DFT results

[r²SCAN] a-InGaZnO (In:Ga:Zn = 1:2:1), O atom (bonded to 1 In and 2 Ga; 3.79 Å from the defect) at interstitial H (charge +1; as a hydroxyl; nearest metals Ga at 2.3 Å, Ga at 2.4 Å, In at 2.8 Å, Ga at 2.9 Å and In at 3.0 Å) (remark: not checked against measurements; a learned potential made the glass; includes a lasting rearrangement of the glass; without the cell's charged background, about 0.2 eV higher per unit of positive charge; with the core hole its sign may differ): O 1s XPS binding energy shift (initial-state approximation) referenced to the mean of all O sites in the defect-free film = -0.27 eV, initial-state O 1s core-level binding energy shift relative to the same atom in the defect-free structure = 0.03 eV
[r2SCAN+rVV10] amorphous phase of MgSiO₃, reaction Si-O + HCl → Si-Cl + H-O of one molecule with one Si-O bond, at one 1.73 Å bond picked as typical, with the attacked Si bonded to 4 O, and the leaving O to 2 Si and 1 Mg at angles of 120° and 132° to the bond, in the product (remark: a learned potential made the glass; other bonds change too; the molecule falls apart with no barrier): Bader effective charge of the Si being attacked = 3.15 e, leaving O Bader charge = -1.52 e, Bader effective charge of the Cl atom originating from the molecule = -0.82 e, net Bader charge on the transferring H = 0.68 e
[r²SCAN] a-InGaZnO (In:Ga:Zn = 2:1:3), In atom (with a share of the trapped electrons; neighbours O at 2.12, 2.14, 2.14 and 2.25 Å; nearest metal In at 3.18 Å; 2.01 Å from the defect) at an O vacancy (charge 0; the missing O was bonded to 3 In; nearest metals In at 1.9 Å, In at 2.0 Å, In at 2.6 Å, Ga at 2.7 Å and Ga at 3.2 Å) (remark: a learned potential made the glass): defect-induced increase in the s-electron population of the atom's sphere = 0.07
[ωB97M-V/C-PCM//B3LYP-D4] Si–C bond cleavage by HF in the low-k organosilicate cluster model Si(OH)₃-CH₃ in aqueous solution, 6 further explicit waters, etchant at 1 mol/L, a second alternative to the lowest path found, dissociative path (remark: this method missed its lab check; rough, as a constrained structure stands in for a saddle): effective activation Gibbs energy at 25 °C (maximum rise above the lowest preceding minimum, reactants included) = 183.0 kJ/mol
[HSE] interstitial-type N defect near the boundary of non-crystalline Al₂O₃ on non-crystalline InGa₃Zn₂O₈, 0.7 Å into the amorphous InGa3Zn2O8 from interface 2, bonded to 1 In + 2 O at charge +3, bonded to 1 Ga + 1 O + 2 Zn at charge -1 (remark: one site in one model): total spin magnetisation in charge state +1 = 2 μ_B, distance from the N atom to its nearest bonded neighbor, O, in the +1 charge state = 1.227 Å, intrinsic atomic orbital (IAO) partial charge of N in charge state +1 = -0.15 e, Hirshfeld spin on the main spin-bearing atom, N, q = +1 = 0.97 μ_B
[DFT-LDA] R-stacked bilayer H-WTe₂ along the AbA BcB → AbA CaC sliding path, sites lettered from the bottom, anions in capitals (remark: not checked against measurements): unit-cell parameter frozen at the single-layer value = 3.475 Å, shift in the vacuum electrostatic potential step, Δ(V_above − V_below) = 133.0 mV, switchable vertical polarization in 2D (half the absolute difference in areal dipole density between the two states) = 0.589 pC/m, activation energy for interlayer sliding = 24.72 meV per unit cell, lateral sliding barrier divided by the in-plane cell area = 2.365 meV/Å², ideal interlayer shear strength = 605 MPa
[PBEsol ΔSCF on r2SCAN+rVV10 geometries] p(2×2) asymmetric-dimer reconstruction of clean Ge(100), Cl atom (bonded to Ti; one of 3 alike) of intact adsorbed TiCl4, coverage 0.78 per nm² (remark: its lab check passed, but had no case like this): E_B(Cl 2p3/2) (adsorbate-free surface E_vac = 0, calibrated to one experimental line) = 203.09 eV
[PW6B95-D3(BJ)//ωB97X-D3(BJ)] the gas-phase ligand exchange SiHCl3 + Si(CH3)3(N(CH3)2) → SiHCl2N(CH3)2 + SiCl(CH3)3 (remark: not checked against measurements): enthalpy of reaction at 298 K = -42.2 kJ/mol